First-principles data

According to hybrid DFT (HSE06), silicon-site zinc (ZnSi) (site 3 of 3) in Ge1 Pd4 Si3 (space group Pm) (1 out of 12) (remark: doubtful: it includes the strain energy of another functional's geometry) has a substitution energy of -0.40 eV.

At the hybrid DFT (HSE06) level, the As1 Bi1 Ru1(010) surface (space group P21/c) (d_slab = 9.7 Å) shows a work function of 4.46 eV.

According to r2SCAN+rVV10, a neutral cobalt monovacancy (VCo) in Co1 Ti2 W1 (space group P4/mmm) (supercell size: 32 atoms) has a density of states within about 0.4 eV of the Fermi level of 0.863 states/eV per atom, a spin polarisation near the Fermi level of 5.77 % and a largest spin moment on one atom of 1.237 μB.

According to DFT (r2SCAN), Ir1 La4 O7 (space group C2/m) has a density of states within about 0.4 eV of the Fermi level of 0.187 states/eV per atom.

According to PET-OMat-S (machine-learned potential), calcium-site sodium (NaCa) in Ca1 Ga4 (space group I4/mmm) (1 out of 9) has a substitution energy of 1.12 eV.

At the DFT-PBEsol level, silicon-site lead (PbSi) in La1 Mg2 Si2 (space group P4/mmm) (1 out of 16) shows a substitution energy of 0.95 eV.

At the DFT-PBEsol level, a neutral aluminum monovacancy (VAl) (next to 8 Al and 4 W) in Al5 Rh1 W2 (space group P4/mmm) (supercell size: 32 atoms) shows a density of states within about 0.4 eV of the Fermi level of 0.684 states/eV per atom.

At the DFT-PBEsol level, the Ca2 Sr1 Te3(010) surface (space group Immm) (d_slab = 6.4 Å) shows an ionization energy of 4.79 eV.

At the HSE12 level, Ge1 Ni6 Se8 Sn1 (space group Imm2) shows a calculated band gap of 0.00 eV.

According to r2SCAN+D3(BJ)-ATM, the La1 Pd4 Sn2(101) surface (space group I4/mcm) (d_slab = 14.6 Å) has a work function of 4.05 eV.

At the HSEsol+SOC level, the (100) surface of LaIrSbO (space group P4/nmm) (10.5 Å film) shows a calculated band gap of 0.00 eV.

According to EAM (force field), Ag4 Cu3 Pd3 (space group Cmmm) has a shear modulus (Hill average) of 38.31 GPa, a Young's modulus (Hill average) of 105.1 GPa, a highest zone-centre vibration of the computed cell of 206.9 cm⁻¹, a Poisson's ratio (Hill average) of 0.372, a longitudinal speed of sound in a polycrystal of 4.234 km/s and a transverse speed of sound in a polycrystal of 1.913 km/s.